When Co2 Ni1 Si6 (#139) (+2% uniaxial strain along [110]) is calculated with PBE, the avg. transverse strain ε$_T$ is -0.744 %.
When Ge1 Sn1 (#119) (-1% uniaxial strain along [110]) is calculated with PBEsol, the avg. transverse strain ε$_T$ is 0.260 %.
We ran PBEsol on rutile SnO2 (P42/mnm) (+2% uniaxial strain along [001]) and found that its avg. transverse strain ε$_T$ is -0.723 %.
We ran PBEsol on RhCo (R-3m) (+2% uniaxial strain along [1-100]) and found that its avg. transverse strain ε$_T$ is -0.500 %.
When chalcopyrite copper gallium telluride (-1.5% uniaxial strain along [001]) is calculated with PBE, the avg. transverse strain ε$_T$ is 0.533 %.
When Mo7 N8 W1 (#187) (+0.5% uniaxial strain along [0001]) is calculated with PBEsol, the avg. transverse strain ε$_T$ is -0.118 %.
We ran PBE on rutile FeF2 (P42/mnm) (-0.5% uniaxial strain along [001]) and found that its avg. transverse strain ε$_T$ is 0.213 %.
When N4 Nb3 Ta1 (#187) (+0.75% uniaxial strain along [0001]) is calculated with PBEsol, the avg. transverse strain ε$_T$ is -0.135 %.
When Mo1 Se2 Ta1 Te2 (#187) (+2.4% uniaxial strain along [1-100]) is calculated with rev-vdW-DF2, the avg. transverse strain ε$_T$ is -0.636 %.
When Ba3 Nb2 O9 Sr1 (#164) (-2% uniaxial strain along [0001]) is calculated with PBEsol, the avg. transverse strain ε$_T$ is 0.513 %.
When Mn1 Ni3 (#123) (-1.6% uniaxial strain along [001]) is calculated with PBE, the avg. transverse strain ε$_T$ is 0.636 %.
When β-tin(IV) nitride (-3% uniaxial strain along [0001]) is calculated with PBE, the avg. transverse strain ε$_T$ is 0.787 %.
When TaWCo6 (P4/mmm) (-3.6% uniaxial strain along [110]) is calculated with PBE, the avg. transverse strain ε$_T$ is 0.940 %.
We ran PBE on Ba1 Pb1 Se1 Te1 (#160) (+1% uniaxial strain along [0001]) and found that its avg. transverse strain ε$_T$ is -0.346 %.
When Fe3 Mn1 Ni3 Pd1 (#99) (-0.5% uniaxial strain along [110]) is calculated with PBE, the avg. transverse strain ε$_T$ is 0.185 %.
We ran rev-vdW-DF2 on O2 Pb1 Zn1 (#99) (-1.2% uniaxial strain along [110]) and found that its avg. transverse strain ε$_T$ is 0.612 %.